First-principles data

* CsCl-type ruthenium monoaluminide, +0.8% (110) biaxial strain: LAK density of states N(E) averaged over approximately EF ± 0.2 eV 0.777 states/eV per atom, mean Fermi velocity ⟨vF⟩ 5.674 10⁵ m/s, E(ε) − E(0) 1.163 meV per atom, average in-plane stress (σxx + σyy)/2 (tensile > 0) 2.979 GPa
* Ba2NiO4 (space group Fd-3m): HSE calculated band gap Eg 0.0 eV
* CsRbIrCl4Br2 (space group I-4m2), +3.6% biaxial strain in the (001) plane, other dimensions held: MACE-MPA-0 (machine-learned potential) E(ε) − E(0) 5.834 meV per atom, average in-plane stress (σxx + σyy)/2 (tensile > 0) 0.728 GPa
* Mg3Zn3Se5Te (space group P3m1): r²SCAN formation energy -1.1 eV atom⁻¹
* Pb3SeSTe (space group C2/c): GGA-PBEsol (remark: doubtful: the gap is so narrow that the bands may be crossed or inverted) calculated smallest direct gap 0.150 eV
* CuFeBi (space group P4/nmm): r²SCAN mean atomic volume 18 Å^3/atom
* IrTl2PO8 (space group Cmmm): DFT-LDA density of states N(E) averaged over approximately EF ± 0.4 eV 0.344 states/eV per atom
* CdMnS2 (space group Cm), +0.5% (100) biaxial strain: DFT-LDA total magnetic moment per atom 0.0 Bohr magnetons per atom
* antifluorite magnesium methanide, (001) plane strained biaxially by -2.25%, remaining dimensions unchanged: HSE calculated smallest direct gap 2.659 eV, orientationally averaged effective hole mass (harmonic average) 0.643 m_e, E(ε) − E(0) 13.33 meV per atom, average in-plane stress (σxx + σyy)/2 (tensile > 0) -7.522 GPa
* Ga3Al3P2Sb4 (space group Cm): WC (remark: doubtful: it includes the strain energy of another functional's geometry) formation energy -0.2 eV atom⁻¹
* MgLi2SiS4 (space group I-42m): r²SCAN arithmetic mean of the Voigt and Reuss shear moduli 21.26 GPa, Hill Young's modulus EH 55.35 GPa, C11 71.15 GPa, C12 44.91 GPa, C13 34.37 GPa
* Zr2GaB (space group R-3m), +1% (11-20) biaxial strain: HSE density of states N(E) averaged over approximately EF ± 0.2 eV 0.424 states/eV per atom, mean Fermi velocity ⟨vF⟩ 4.941 10⁵ m/s
* Ba3ZnP2O (space group P4/mmm), at 4.5 GPa: evGW@r2SCAN calculated smallest direct gap 1.296 eV
* Ge2H8NO2P (space group P21/c): rVV10 (remark: doubtful: it relaxed to a cell whose proportions differ from the given one's by over 8%) calculated band gap Eg 3.1 eV
* WMo2S2Se2Te2 (space group P3m1): r2SCAN+rVV10 formation energy -0.6 eV atom⁻¹
* Co4PdFe (space group Pmm2): DFT-LDA compression modulus 245 GPa